Simulation summary

Ir2Mg4GeSi in P-6m2, Al-for-Ge substitution (AlGe), substitution level 1/4 by MACE-MPA-0 (machine-learned potential) => energy of substitution -0.44 eV
Sc4Ir2PdZn in R-3m, Ga substituting for Zn, 1 in 4 by HSE06 => energy of substitution -0.22 eV
NbLaBa2O6 in C2/m, Te-for-Nb substitution (TeNb), substitution level 1/4 by MACE-MPA-0 (machine-learned potential) => energy of substitution 5.36 eV
Sc3GaO in Pm-3m, N substituting for O, 1 in 7 by PBEsol => energy of substitution 1.70 eV
VRh in P4/mmm, Zr substituting for V, 1 in 16 by LDA (remark: doubtful: it includes the strain energy of another functional's geometry) => energy of substitution -0.43 eV
AlZnCuBa in R3m, Ge-for-Al substitution (GeAl), substitution level 1/8 by r2SCAN+SOC (remark: doubtful: it includes the strain energy of another functional's geometry) => energy of substitution -0.08 eV
FeCo2NiSe6 in R3, Pt substituting for Co (site 2 of 2), 1 in 6 by r²SCAN => energy of substitution 0.09 eV
W4STe7 in P3m1, As-for-Te substitution (AsTe) (site 1 of 7), substitution level 1/28 by r2SCAN+rVV10 => energy of substitution 0.66 eV
ScTi2Fe3 in P4/mmm, W substituting for Ti, 1 in 8 by r2SCAN+rVV10 => energy of substitution 0.21 eV
Al2Nb4CN in P-3m1, Ti-for-Nb substitution (TiNb) (next to 3 C), substitution level 1/16 by LDA (remark: doubtful: it includes the strain energy of another functional's geometry) => energy of substitution -0.60 eV
MnBaCO3F2 in P6_3/m, K-for-Ba substitution (KBa), substitution level 1/6 by r2SCAN+rVV10 => energy of substitution 3.58 eV
La3In5 in Cmcm, Ge substituting for In (site 3 of 3), 1 in 20 by HSE06 => energy of substitution -0.37 eV